DFT results

When the reaction Zr(CH3O)(MeCp)2(CH3)(g) + 2 SiH2Cl2(g) → ZrSi2(s) + MeCpH(g) + cyclo[C(CH2)CHCHCHCH](g) + 1/2 C2H4(g) + HCHO(g) + H2(g) + 4 HCl(g) (MeCpH: 1-methylcyclopentadiene) is calculated with optB88-vdW//rev-vdW-DF2 (remark: this method missed its lab check, putting depositions too far uphill), the electronic reaction energy is 7.88 eV, the reaction free energy with each gas at 1 bar (200 °C) is 3.87 eV, the reaction free energy with each gas at 1 bar (300 °C) is 3.14 eV and the reaction free energy with each gas at 1 bar (400 °C) is 2.41 eV.

We ran optB88-vdW//rev-vdW-DF2 on the reaction 2 Ni(CH2CHCH2)Cp(g) + 7 [Al(CH3)2Cl]2(g) + 17/2 H2(g) → Ni2Al3(s) + 2 Al(CH2CHCH2)(CH3)2(g) + 2 AlCp(g) + 7 Al(CH3)Cl2(g) + 17 CH4(g) (remark: this method missed its lab check, putting depositions too far uphill) and found that its electronic reaction energy is -3.02 eV, its reaction free energy with each gas at 1 bar (200 °C) is -8.83 eV, its reaction free energy with each gas at 1 bar (300 °C) is -10.21 eV and its reaction free energy with each gas at 1 bar (400 °C) is -11.52 eV.

We ran rev-vdW-DF2 on the reaction MoBr4(g) + 3 SiH4(g) → MoSi2(s) + SiBr4(g) + 6 H2(g) (remark: this method missed its lab check, putting depositions too far uphill) and found that its electronic reaction energy is -3.99 eV, its reaction free energy with each gas at 1 bar (200 °C) is -5.30 eV, its reaction free energy with each gas at 1 bar (300 °C) is -5.54 eV and its reaction free energy with each gas at 1 bar (400 °C) is -5.79 eV.

We ran r2SCAN+rVV10//rev-vdW-DF2 on the reaction WH2Cp2(g) + 13 O2(g) → W(s) + 10 CO2(g) + 6 H2O(g) (remark: this method missed its lab check, putting depositions too far uphill) and found that its electronic reaction energy is -54.95 eV, its reaction free energy with each gas at 1 bar (200 °C) is -55.59 eV, its reaction free energy with each gas at 1 bar (300 °C) is -55.83 eV and its reaction free energy with each gas at 1 bar (400 °C) is -56.08 eV.

We ran r2SCAN+rVV10//rev-vdW-DF2 on the reaction Ru(dmbd)(CO)3(g) + 6 AlH3(N(CH3)3)(g) → RuAl6(s) + 6 N(CH3)3(g) + 2 CH3CHCH2(g) + 3 CO(g) + 8 H2(g) (dmbd: 2,3-dimethylbutadiene) (remark: this method missed its lab check, putting depositions too far uphill) and found that its electronic reaction energy is 0.72 eV, its reaction free energy with each gas at 1 bar (200 °C) is -7.15 eV, its reaction free energy with each gas at 1 bar (300 °C) is -8.69 eV and its reaction free energy with each gas at 1 bar (400 °C) is -10.24 eV.

We ran RPBE//rev-vdW-DF2 on the overall CoSi2(s) deposition reaction from CoH(PF3)4(g), 2 SiCl4(g) and 7/2 H2(g), releasing 4 PF3(g) and 8 HCl(g) (remark: this method missed its lab check, putting depositions too far uphill) and found that its electronic reaction energy is 5.68 eV, its reaction free energy with each gas at 1 bar (200 °C) is 1.19 eV, its reaction free energy with each gas at 1 bar (300 °C) is 0.32 eV and its reaction free energy with each gas at 1 bar (400 °C) is -0.55 eV.

We ran RPBE//rev-vdW-DF2 on the reaction 3/2 ScCp2Cl(g) → Sc(s) + 1/2 ScCl3(g) + 15/2 C2H2(g) (remark: this method missed its lab check, putting depositions too far uphill) and found that its electronic reaction energy is 18.10 eV, its reaction free energy with each gas at 1 bar (200 °C) is 12.06 eV, its reaction free energy with each gas at 1 bar (300 °C) is 10.95 eV and its reaction free energy with each gas at 1 bar (400 °C) is 9.83 eV.

We ran rev-vdW-DF2 on the reaction Cu(hfac)2(g) + HCOOH(g) → Cu(s) + 2 Hhfac(g) + CO2(g) (Hhfac: hexafluoroacetylacetone (enol), hfac: hexafluoroacetylacetonate) (remark: this method missed its lab check, putting depositions too far uphill) and found that its electronic reaction energy is -1.04 eV, its reaction free energy with each gas at 1 bar (200 °C) is -1.88 eV, its reaction free energy with each gas at 1 bar (300 °C) is -2.05 eV and its reaction free energy with each gas at 1 bar (400 °C) is -2.21 eV.

We ran r2SCAN+rVV10//rev-vdW-DF2 on the reaction Ni(CH2CHCH2)2(g) → Ni(s) + 2 C2H2(g) + 2 CH3(g) (remark: this method missed its lab check, putting depositions too far uphill) and found that its electronic reaction energy is 6.44 eV, its reaction free energy with each gas at 1 bar (200 °C) is 3.73 eV, its reaction free energy with each gas at 1 bar (300 °C) is 3.25 eV and its reaction free energy with each gas at 1 bar (400 °C) is 2.76 eV.

When the reaction Zr(CH3O)(MeCp)2(CH3)(g) + 5/2 [AlI3]2(g) + 9/2 H2(g) → ZrAl3(s) + Al(MeCp)(g) + Al(CH3)I2(g) + cyclo[C(CH2)CHCHCHCH](g) + CO(g) + 13 HI(g) is calculated with RPBE//rev-vdW-DF2 (remark: this method missed its lab check, putting depositions too far uphill), the electronic reaction energy is 17.32 eV, the reaction free energy with each gas at 1 bar (200 °C) is 9.81 eV, the reaction free energy with each gas at 1 bar (300 °C) is 8.46 eV and the reaction free energy with each gas at 1 bar (400 °C) is 7.14 eV.

When the reaction Ru(dmbd)(CO)3(g) + 5 O3(g) → Ru(s) + 9 CO2(g) + 5 H2(g) (dmbd: 2,3-dimethylbutadiene) is calculated with rev-vdW-DF2 (remark: this method missed its lab check, putting depositions too far uphill), the electronic reaction energy is -36.30 eV, the reaction free energy with each gas at 1 bar (200 °C) is -41.54 eV, the reaction free energy with each gas at 1 bar (300 °C) is -42.49 eV and the reaction free energy with each gas at 1 bar (400 °C) is -43.44 eV.

We ran optB88-vdW//rev-vdW-DF2 on the reaction Rh(MeCp)(chd)(g) + 12 H2O(g) → Rh(s) + C6H6(g) + 6 CO2(g) + 33/2 H2(g) (chd: 1,3-cyclohexadiene) (remark: this method missed its lab check, putting depositions too far uphill) and found that its electronic reaction energy is 4.41 eV, its reaction free energy with each gas at 1 bar (200 °C) is -3.99 eV, its reaction free energy with each gas at 1 bar (300 °C) is -5.13 eV and its reaction free energy with each gas at 1 bar (400 °C) is -6.32 eV.

We ran optB88-vdW//rev-vdW-DF2 on the reaction TiN(s) + Ti(CH3CH(CH3)O)4(g) → 2 TiO2(s) + 5 C(s) + 1/2 N2(g) + 7 CH4(g) (remark: this method missed its lab check, putting depositions too far uphill) and found that its electronic reaction energy is -5.42 eV, its reaction free energy with each gas at 1 bar (200 °C) is -9.79 eV, its reaction free energy with each gas at 1 bar (300 °C) is -10.56 eV and its reaction free energy with each gas at 1 bar (400 °C) is -11.32 eV.

When the reaction 1/3 ScSi(s) + SiH3Cl(g) → 1/3 ScCl3(s) + 4/3 Si(s) + 3/2 H2(g) is calculated with rev-vdW-DF2 (remark: not checked against measurements), the electronic reaction energy is -1.14 eV, the reaction free energy with each gas at 1 bar (200 °C) is -1.25 eV, the reaction free energy with each gas at 1 bar (300 °C) is -1.26 eV and the reaction free energy with each gas at 1 bar (400 °C) is -1.28 eV.

When the reaction TaH3Cp2(g) + 3 SiH2Cl2(g) → TaSi2(s) + SiCl2(g) + 5 C2H2(g) + 5/2 H2(g) + 4 HCl(g) is calculated with optB88-vdW//rev-vdW-DF2 (remark: this method missed its lab check, putting depositions too far uphill), the electronic reaction energy is 14.62 eV, the reaction free energy with each gas at 1 bar (200 °C) is 7.97 eV, the reaction free energy with each gas at 1 bar (300 °C) is 6.72 eV and the reaction free energy with each gas at 1 bar (400 °C) is 5.47 eV.

When the reaction Sc(Me-amd)Cp2(g) + 5/2 [AlI3]2(g) + 6 H2(g) → Al3Sc(s) + 2 AlCp(g) + CH3NCCH2(g) + HCN(g) + 15 HI(g) (Me-amd: N,N'-dimethylacetamidinate) is calculated with RPBE//rev-vdW-DF2 (remark: this method missed its lab check, putting depositions too far uphill), the electronic reaction energy is 21.15 eV, the reaction free energy with each gas at 1 bar (200 °C) is 13.29 eV, the reaction free energy with each gas at 1 bar (300 °C) is 11.88 eV and the reaction free energy with each gas at 1 bar (400 °C) is 10.48 eV.

When the reaction Co(EtCp)2(g) + 5/3 (CH3)2NNH2(g) → Co(s) + 7 C2H4(g) + 10/3 HCN(g) is calculated with rev-vdW-DF2 (remark: this method missed its lab check, putting depositions too far uphill), the electronic reaction energy is 7.00 eV, the reaction free energy with each gas at 1 bar (200 °C) is 0.18 eV, the reaction free energy with each gas at 1 bar (300 °C) is -1.08 eV and the reaction free energy with each gas at 1 bar (400 °C) is -2.33 eV.

When the reaction Sc(acac)3(g) + 11/2 Si2Cl6(g) + 1/2 H2(g) → ScSi(s) + 10 SiCl2(g) + 9/2 C2H2(g) + 6 CO(g) + 13 HCl(g) (acac: acetylacetonate) is calculated with optB88-vdW//rev-vdW-DF2 (remark: this method missed its lab check, putting depositions too far uphill), the electronic reaction energy is 48.98 eV, the reaction free energy with each gas at 1 bar (200 °C) is 26.37 eV, the reaction free energy with each gas at 1 bar (300 °C) is 22.24 eV and the reaction free energy with each gas at 1 bar (400 °C) is 18.13 eV.

When the reaction Ti(N(CH3)2)3Cp(g) + 2 SiH4(g) → TiSi2(s) + CpH(g) + 3 CH3NCH2(g) + 5 H2(g) is calculated with rev-vdW-DF2 (remark: this method missed its lab check, putting depositions too far uphill), the electronic reaction energy is 3.88 eV, the reaction free energy with each gas at 1 bar (200 °C) is -0.57 eV, the reaction free energy with each gas at 1 bar (300 °C) is -1.37 eV and the reaction free energy with each gas at 1 bar (400 °C) is -2.18 eV.

When the reaction HfCpCl3(g) → 1/4 HfC(s) + 7/2 C(s) + 3/4 HfCl4(g) + 5/4 CH4(g) is calculated with rev-vdW-DF2 (remark: this method missed its lab check, putting depositions too far uphill), the electronic reaction energy is -1.41 eV, the reaction free energy with each gas at 1 bar (200 °C) is -1.97 eV, the reaction free energy with each gas at 1 bar (300 °C) is -2.07 eV and the reaction free energy with each gas at 1 bar (400 °C) is -2.16 eV.

We ran RPBE//rev-vdW-DF2 on the reaction TiI4(g) + 1/2 Si2Cl6(g) + 7/2 H2(g) → TiSi(s) + 3 HCl(g) + 4 HI(g) (remark: this method missed its lab check, putting depositions too far uphill) and found that its electronic reaction energy is 4.89 eV, its reaction free energy with each gas at 1 bar (200 °C) is 3.37 eV, its reaction free energy with each gas at 1 bar (300 °C) is 3.07 eV and its reaction free energy with each gas at 1 bar (400 °C) is 2.79 eV.

We ran r2SCAN+rVV10//rev-vdW-DF2 on the reaction Ni(iPr-dad)2(g) + 1/2 Si2Cl6(g) + 3/2 H2(g) → NiSi(s) + 2 CH3C(CH2)NH2(g) + 2 CH2CNH(g) + 3 C2H4(g) + 3 HCl(g) (iPr-dad: 1,4-diisopropyl-1,4-diazabutadiene) (remark: this method missed its lab check, putting depositions too far uphill) and found that its electronic reaction energy is 8.12 eV, its reaction free energy with each gas at 1 bar (200 °C) is 1.64 eV, its reaction free energy with each gas at 1 bar (300 °C) is 0.40 eV and its reaction free energy with each gas at 1 bar (400 °C) is -0.81 eV.

When the reaction 4 [Al(N(CH3)2)3]2(g) + TaBr5(g) → Al3Ta(s) + 5 Al(N(CH3)2)2Br(g) + 7 HN(CH3)2(g) + 7 CH3NCH2(g) is calculated with r2SCAN+rVV10//rev-vdW-DF2 (remark: this method missed its lab check, putting depositions too far uphill), the electronic reaction energy is 17.76 eV, the reaction free energy with each gas at 1 bar (200 °C) is 4.96 eV, the reaction free energy with each gas at 1 bar (300 °C) is 2.49 eV and the reaction free energy with each gas at 1 bar (400 °C) is 0.03 eV.

We ran r2SCAN+rVV10//rev-vdW-DF2 on the reaction 19 Mo2N(s) + MoH2Cp2(g) → 10 Mo2C(s) + 19 MoN(s) + 6 H2(g) (remark: this method missed its lab check, putting depositions too far uphill) and found that its electronic reaction energy is -7.17 eV, its reaction free energy with each gas at 1 bar (200 °C) is -10.00 eV, its reaction free energy with each gas at 1 bar (300 °C) is -10.34 eV and its reaction free energy with each gas at 1 bar (400 °C) is -10.66 eV.